SevenNet-0 (machine-learned potential) predicts that Al2PBi (space group P3m1) ((11-20) in-plane biaxial strain of +2.4%, no out-of-plane cell relaxation) has a strain energy E_s of 10.53 meV atom⁻¹ and an average in-plane normal stress (+ tensile, − compressive) of 2.560 GPa.
CHGNet 0.3.0 (machine-learned potential) predicts that BaSrTi2O6 (space group P4/mmm) (-2.4% uniaxial strain along [110]) has a strain energy E_s of 5.195 meV atom⁻¹ and a uniaxial tensile stress (negative in compression) of -5.553 GPa.
GGA-PBEsol predicts that Ca3Ag3PAs2 (space group P-6) (+1.2% biaxial strain in the (0001) plane) has a strain energy E_s of 2.310 meV atom⁻¹ and an average in-plane normal stress (+ tensile, − compressive) of 1.510 GPa.
LAK gives WMo (space group Cmmm) (-1.2% biaxial strain in the (001) plane) (remark: doubtful) a strain energy E_s of 7.016 meV atom⁻¹.
CHGNet 0.3.0 (machine-learned potential) predicts that ordered Mg0.5Zn0.5O (space group R-3m) (biaxially strained by -1% in the (0001) plane) has a strain energy E_s of 1.804 meV atom⁻¹ and an average in-plane normal stress (+ tensile, − compressive) of -2.910 GPa.
GFN1-xTB (tight binding) predicts that ordered W0.5Mo0.5Se2 (space group Pmmn) (-1.5% axial strain in the [001] direction) has a strain energy E_s of 2.042 meV atom⁻¹ and a uniaxial tensile stress (negative in compression) of -2.310 GPa.
PET-OMat-S (machine-learned potential) gives HfSnO4 (space group Cmmm) (-0.5% axial strain in the [001] direction) a strain energy E_s of 0.326 meV atom⁻¹ and a uniaxial tensile stress (negative in compression) of -1.660 GPa.
GGA-PBEsol gives zinc-blende ZnS (space group F-43m) (biaxially strained by +2% in the (001) plane) a strain energy E_s of 4.251 meV atom⁻¹ and an average in-plane normal stress (+ tensile, − compressive) of 1.750 GPa.
GGA-PBE predicts that CoPt3Si8 (space group Cmmm) (+3% uniaxial strain along [001], other dimensions held) (remark: doubtful) has a strain energy E_s of 9.073 meV atom⁻¹.
MACE-MPA-0+D3(BJ) (machine-learned potential) gives zirconium nitride iodide (ZrNI) (space group R-3m) (biaxially strained by -1.5% in the (0001) plane) a strain energy E_s of 6.711 meV atom⁻¹ and an average in-plane normal stress (+ tensile, − compressive) of -3.533 GPa.
SevenNet-l3i5+D3(BJ) (machine-learned potential) gives In2GeSiO7 (space group Cm) (-1.5% uniaxial strain along [100]) a strain energy E_s of 0.907 meV atom⁻¹ and a uniaxial tensile stress (negative in compression) of -1.468 GPa.
GGA-PBE gives ordered W0.75Mo0.25O3 (space group Pmm2) (-1.5% axial strain in the [010] direction) (remark: doubtful: it includes the strain energy of another functional's geometry) a strain energy E_s of 4.556 meV atom⁻¹.